Formula; Space group; System; Method; Remark; Result
Ag2PbBr4; C2/m; -; DFT-LDA; -; CBM effective mass 0.43 mₑ
Ca2Ag4ZnAl3; P-4m2; neutral silver-site vacancy (V_Ag) (site 3 of 3), 30 atoms per supercell; r2SCAN meta-GGA; -; "average outward breathing displacement of the defect's nearest neighbours -0.222 Å; maximum atomic displacement in the host lattice 0.292 Å"
Cu3In2 (0001) surface; P-3m1; 16.1 Å thin film; r2SCAN+rVV10; -; work function 4.26 eV
MnAl5 (10-10) surface; P-62m; 4.0 Å thin film; r2SCAN+rVV10; -; maximum local spin moment 3.511 Bohr magnetons
SrP4; P2_1/c; neutral phosphorus-site vacancy (V_P) (3-fold site), 30 atoms per supercell; DFT (PBEsol); -; "net spin magnetic moment per cell 1 Bohr magnetons; maximum local spin moment 0.181 Bohr magnetons"
YZnGeN3; Cc; neutral nitrogen-site vacancy (V_N) (next to 1 Ge, 2 Y and 1 Zn), 36 atoms per supercell; HSE06 hybrid DFT; -; "average outward breathing displacement of the defect's nearest neighbours -0.023 Å; maximum atomic displacement in the host lattice 0.163 Å"
TaW3S2Se6; Pmm2; neutral tungsten-on-sulfur antisite (W_S), 24-atom supercell, referenced to the pure elements; MACE-MPA-0 (machine-learned potential); doubtful: it includes the strain energy of another functional's geometry; defect formation enthalpy ΔHf 4.93 eV
SrIrSi; P2_13; arsenic atom occupying a silicon lattice site (As_Si), 1-in-8 replacement; DFT (PBEsol); -; D(E) averaged from about 0.4 eV below to about 0.4 eV above EF 0.562 states/eV per atom
Y3AsS2 (10-10) surface; P-3m1; 10.2 Å thin film; r2SCAN+rVV10; -; calculated band-gap energy 0.00 eV
CuGaSeTe; I2_12_12_1; -; HSE06 hybrid DFT; -; mean atomic volume 24.8 Å³ per atom
Ti2Bi; I4/mmm; lead atom occupying a bismuth lattice site (Pb_Bi), 1-in-10 replacement; HSE06 hybrid DFT; -; D(E) averaged from about 0.4 eV below to about 0.4 eV above EF 0.745 states/eV per atom
Y2ZrCo2 (100) surface; Immm; 3.8 Å thin film; r2SCAN meta-GGA; -; surface energy 1.34 J m-2
Nb2Pd9Zn; P4/mmm; neutral O interstitial, 24-atom cell; r2SCAN meta-GGA; -; maximum atomic displacement in the host lattice 0.350 Å
MgRuAs; P4/nmm; neutral ruthenium-site vacancy (V_Ru), 24-atom supercell, referenced to the pure elements; PET-OMat-S (machine-learned potential); -; defect formation enthalpy ΔHf 0.74 eV
Cu2GaAlTe4; I-42m; neutral copper-on-aluminum antisite (Cu_Al), 32-atom supercell, referenced to the pure elements; MACE-MPA-0 (machine-learned potential); -; defect formation enthalpy ΔHf 1.02 eV
Nb4CuNiAl6; P2/m; -; r2SCAN meta-GGA; -; mean atomic volume 14.9 Å³ per atom